Simulation summary

DFT-r2SCAN predicts that As1 Ga4 P3 [P-43m] has a density of 4.45 g/cm³, an energy above competing phases of 6 meV/atom and a cohesive energy of 3.55 eV/atom.

DFT-r2SCAN gives Hg1 Ho1 Ni1 [Cmcm] a density of 11.93 g/cm³, an energy above competing phases of -22 meV/atom and a states at Fermi level of 0.58 per eV per atom.

DFT-r2SCAN predicts that C15 GdNi2 has a density of 10.00 g/cm³, an energy above competing phases of -3 meV/atom, a cohesive energy of 4.78 eV/atom and a states at Fermi level of 0.38 per eV per atom.

DFT-r2SCAN predicts that L12 NbRh3 has a density of 11.53 g/cm³, an energy above competing phases of 7 meV/atom, a cohesive energy of 6.24 eV/atom and a states at Fermi level of 0.50 per eV per atom.

DFT-r2SCAN gives Al4 Co1 Eu2 Si2 [I4/mmm] a density of 5.11 g/cm³, an energy above competing phases of -7 meV/atom, a cohesive energy of 4.17 eV/atom and a states at Fermi level of 0.57 per eV per atom.

optB86b-vdW predicts that Hg2 In2 Te1 [R-3m] has a density of 8.60 g/cm³, an energy above competing phases of 5 meV/atom and a states at Fermi level of 0.31 per eV per atom.

DFT-r2SCAN gives Hf5NbC5 [C2/m] a density of 11.87 g/cm³, an energy above competing phases of 75 meV/atom, a cohesive energy of 7.86 eV/atom and a states at Fermi level of 0.26 per eV per atom.

r²SCAN+rVV10 predicts that B1 Cu1 Hg2 Te4 [I-4] has a density of 7.49 g/cm³, an energy above competing phases of 88 meV/atom and a cohesive energy of 2.73 eV/atom.